Q: What does HSE06@PBE give for ordered AlP0.25As0.75 [Amm2] (strained +3.6% in shear between [001] and [010])?
A: The calculated smallest direct gap is 1.934 eV.